DFT results

Crystal, Symmetry, System, Theory, Remark, Result, expt.
ZrO5, "Cmcm, no. 63", -, r2SCAN+D3(BJ), -, calculated density 3.580 g/cm^3; mean nearest-neighbour distance 1.673 Å; unit-cell parameter a 3.144 Å; b 10.01 Å; c lattice constant 10.09 Å; d_avg (O site to first-shell neighbours) 2.043 Å, -
Ba2CuH6, I4/mmm, -, PBEsol, -, E_form -0.4 eV per atom, -
Sr6Pt2Au, "P-31m, no. 162", +2.4% biaxial strain in the (0001) plane, PBEsol, -, "elastic strain energy 5.960 meV/atom; average in-plane normal stress (+ tensile, − compressive) 1.011 GPa", -
ScIn5B2N8, P3m1, -, HSE06, -, volume per atom 13 Å3/atom, -
carbon ditelluride, "Pbcn, no. 60", -1.2% biaxial strain in the (001) plane, HSE06+D3, -, volume per atom 38 Å3/atom, -
MnFe5Pt2, I4/mmm, -, PBEsol, -, volume per atom 13 Å3/atom, -
AuTePSe, "R3m, no. 160", -, PET-MAD-S 1.6 (machine-learned potential), without LO-TO splitting, top zone-centre optical mode 311 cm-1, -
magnetite (Fe3O4), Fd-3m, -, r2SCAN, -, D(E) averaged from about 0.4 eV below to about 0.4 eV above EF 0.522 states/eV per atom; spin polarization around the Fermi energy -65.99 %; highest spin moment of any atom 3.822 μB, "ordered moment 3.7 μB (powder, for Fe, 298 K, B (octahedral) site, room temperature uncertain)"
Cd5HgSe3Te3, P3m1, -, PBEsol, doubtful: the gap is so narrow that the bands may be crossed or inverted, theoretical smallest direct gap 0.021 eV, -
Pt5Ag3, "Amm2, no. 38", +1% biaxial strain in the (001) plane, EAM (force field), -, volume per atom 15 Å3/atom, -
Sr2AgO2I, "R-3m, no. 166", -, SevenNet-l3i5+D3(BJ) (machine-learned potential), -, B0 52 GPa, -
tetramanganese nitride, "Pm-3m, no. 221", +1.6% uniaxial strain along [111], MACE-MPA-0 (machine-learned potential), -, elastic strain energy 1.911 meV/atom; stress along the uniaxial loading direction (positive for tension) 3.644 GPa, -